crystal & symmetry & case & method & remark & result \\
\hline
KCNS & - & (010)-cut slab, thickness ~13 Å, Te replacing the outermost S atoms & optB88-vdW & - & electron affinity χ 2.1 eV \\
(100) IrPdGe₂ surface & Pmn2₁ & 7.3-Å-thick slab & LDA & doubtful: it includes the strain energy of another functional's geometry & γ_surf 1.8 J/m² \\